{"compound": "HgInAt4", "space_group": "I-4", "method": "PET-MAD-S 1.6 (machine-learned potential)", "remark": "doubtful: it relaxed to a cell whose proportions differ from the given one's by over 8%", "volume [Å³/atom]": 45.1}
{"compound": "V4C", "space_group": "I4_1/amd", "method": "SOGGA", "volume [Å³/atom]": 11.5}